Simulation summary

Formula  Space group  System  Method  Wire-grid extinction ratio at 242 nm [dB]  Wire-grid transmittance at 242 nm [%]
BaBi2Ta2O9  Fmm2, orthorhombic  gap: HSE06, wavelength: 242, period: 100, width: 30, height: 150  Meep, on r²SCAN with the gap of HSE06  6.3  76